First-principles data

formula; symmetry; theory; result
NiCr3O6; R3; r²SCAN+U; "hole mass (in the ab plane) 17 m_e; hole mass (along c) 14 m_e"
CuCr2(P2O7)2; P2_1/c; r²SCAN+U; hole mass (along b) 2.6 m_e
triplite Mn2(PO4)F; -; r²SCAN+U; "hole mass (along b) 1.6 m_e; hole mass (at 17° from the normal to the bc plane) 13 m_e"
C9H6N3O7Tb; P-1; r²SCAN+rVV10; "hole mass (at 20° from [01−1]) 4.5 m_e; hole mass (at 13° from [110]) 16 m_e; hole mass (at 14° from [1−1−1]) 46 m_e"
CuAlGeTe4; I-4; r²SCAN+rVV10; "hole mass (in the ab plane) 0.38 m_e; hole mass (along c) 0.55 m_e"
RbTlAgBr6; C2; r²SCAN+rVV10; "hole mass (along b) 3.5 m_e; hole mass (along c) 13 m_e; hole mass (normal to the bc plane) 16 m_e"
C8H8ClN3S; P-1; r²SCAN+rVV10; "hole mass (at 26° from a) 5.0 m_e; hole mass (at 9° from [1−10]) 7.1 m_e; hole mass (at 3° from c) 24 m_e"
CoNb2(P2O7)3; P2_1/c; r²SCAN+U; hole mass (along b) 32 m_e
ZrICl2; Cmcm; r²SCAN+rVV10; "hole mass (along c) 0.062 m_e; hole mass (along a) 8.6 m_e; hole mass (along b) 10 m_e"
K3CuNi2F9; C2/m; r²SCAN+U; "hole mass (at 2° from [10−1]) 20 m_e; hole mass (along b) 22 m_e"
hexagonal chlorapatite Ca5(PO4)3Cl; -; DFT (r2SCAN); "hole mass (in the ab plane) 4.7 m_e; hole mass (along c) 4.6 m_e"
ScInIrO6; P-31c; DFT (r2SCAN); "hole mass (in the ab plane) 5.0 m_e; hole mass (along c) 2.1 m_e"
Na2Co(CO3)2; P-1; r²SCAN+U; "hole mass (at 8° from b) 2.7 m_e; hole mass (at 20° from the normal to the bc plane) 3.3 m_e; hole mass (at 5° from the normal to the ab plane) 10 m_e"
Cs2KCa2Cl7; I4/mmm; r²SCAN+rVV10; "hole mass (in the ab plane) 4.2 m_e; hole mass (along c) 33 m_e"
La2YAgS5; Cmc2_1; DFT (r2SCAN); "hole mass (along a) 0.38 m_e; hole mass (along c) 0.75 m_e; hole mass (along b) 4.3 m_e"
LiSrNb2O6F; I-4m2; DFT (r2SCAN); hole mass (in the ab plane) 0.99 m_e
Cu2AuPS4; I-42m; DFT (r2SCAN); "hole mass (in the ab plane) 0.82 m_e; hole mass (along c) 1.6 m_e"
Mg4(CN2)N2; Pnma; DFT (r2SCAN); "hole mass (along b) 0.37 m_e; hole mass (along a) 21 m_e; hole mass (along c) 24 m_e"
K3Sm2AcSe6; C2/m; r²SCAN+rVV10; "hole mass (along a) 0.67 m_e; hole mass (along b) 0.67 m_e; hole mass (normal to the ab plane) 2.8 m_e"
TbH2I; R-3m; r²SCAN+rVV10; "hole mass (in the ab plane) 0.29 m_e; hole mass (along c) 5.8 m_e"
C16H12BrN; C2; r²SCAN+rVV10; "hole mass (at 3° from [101]) 6.4 m_e; hole mass (along b) 19 m_e; hole mass (at 21° from c) 23 m_e"
C16H18; C2/c; r²SCAN+rVV10; "hole mass (along b) 1.5 m_e; hole mass (at 2° from [101]) 4.7 m_e; hole mass (at 3° from [10−1]) 10 m_e"
Sb2S3; R-3m; r²SCAN+rVV10; "hole mass (in the ab plane) 0.59 m_e; hole mass (along c) 0.55 m_e"
ZrCuSiAs-type LaZnAsO; P4/nmm; DFT (r2SCAN); "hole mass (in the ab plane) 0.31 m_e; hole mass (along c) 2.2 m_e"
RaIn2Te4; I422; r²SCAN+rVV10; "hole mass (in the ab plane) 1.4 m_e; hole mass (along c) 0.40 m_e"
UOF4; R3m; DFT (r2SCAN); "hole mass (in the ab plane) 37 m_e; hole mass (along c) 26 m_e"
Ag3SbS4; Pmn2_1; DFT (r2SCAN); "hole mass (along a) 0.50 m_e; hole mass (along b) 1.8 m_e; hole mass (along c) 1.9 m_e"
KInSi2O6; C2/c; DFT (r2SCAN); "hole mass (along c) 2.5 m_e; hole mass (along b) 8.7 m_e; hole mass (normal to the bc plane) 28 m_e"
Sr2MgP2; Cmc2_1; r²SCAN+rVV10; "hole mass (along a) 0.56 m_e; hole mass (along b) 1.4 m_e; hole mass (along c) 1.8 m_e"
NaZnSbS3; P2_1/m; r²SCAN+rVV10; "hole mass (along b) 0.58 m_e; hole mass (normal to the ab plane) 2.2 m_e; hole mass (along a) 5.5 m_e"
CsTlCdCl6; P312; r²SCAN+rVV10; "hole mass (in the ab plane) 7.2 m_e; hole mass (along c) 44 m_e"
PaCl4F; I4/m; r²SCAN+rVV10; "hole mass (in the ab plane) 4.6 m_e; hole mass (along c) 5.7 m_e"